Calculated properties

MoReS4 in R3m by optB88-vdW => V/N 18.5 Å3/atom
AgCu2Sn in F-43m by GGA-PBE => V/N 16.4 Å3/atom
Li2PdH4 in I4/mmm, biaxially strained by +1.5% in the (001) plane by r²SCAN => V/N 9.7 Å3/atom
LaYSc2O6 in P-3m1, +1% biaxial strain in the (10-10) plane by MACE-MPA-0 (machine-learned potential) => V/N 14.7 Å3/atom